crystal  space group  case  functional  remark  surface energy σ [J/m^2]
HgS(101̄0) slab  P6₃mc  3.6 Å film  PET-OMAD-S (machine-learned potential)  -  0.22
AlCu(1 0 1) slab  P4/mmm  10.7 Å film  DFT-LDA  doubtful: it includes the strain energy of another functional's geometry  0.91
VW₂(0 0 1) slab  Fmmm  6.5 Å film  MACE-MPA-0 (machine-learned potential)  -  3.30
Li2CaSiO4  I-42m  (100) surface, 5.0 Å film  PET-MAD-S 1.6+D3(BJ) (machine-learned potential)  -  1.33
AgBiO₂(1 1 0) slab  Pmc2₁  10.6 Å film  GGA-PBE  -  0.17
Ti₂CSi(1 0 0) slab  Imm2  5.9 Å film  PET-OMAD-S (machine-learned potential)  -  2.32
Cs4CdAsP  R3m  (11-20) surface, 15.5 Å film  r²SCAN  -  0.23
NbNiAl₂(1 0 0) slab  I4̄m2  3.8 Å film  GGA-PBEsol  -  1.90
B2 RuAl  Pm-3m  (110) surface, 10.6 Å film  MACE-MPA-0 (machine-learned potential)  -  2.30
InTiAs₂(112̄0) slab  P3m1  8.4 Å film  GGA-PBE  -  0.22
cristobalite-type GeO₂(0 0 1) slab  P4₁2₁2  7.2 Å film  MACE-MPA-0+D3(BJ) (machine-learned potential)  -  1.52
HfNbC2  P4/mmm  (110) surface, 4.6 Å film  GGA-PBE  -  1.68
Pb4S2SeTe  R3m  (11-20) surface, 4.4 Å film  r²SCAN  doubtful: it includes the strain energy of another functional's geometry  0.21
Ti2Ag  I4/mmm  (001) surface, 18.1 Å film  GGA-PBE  -  2.75
AlGaO₃(112̄0) slab  R3c  4.9 Å film  GGA-PBE  doubtful: it includes the strain energy of another functional's geometry  1.68
Ga₂AlP₃(1 0 0) slab  I4̄m2  5.8 Å film  GGA-PBEsol  -  0.97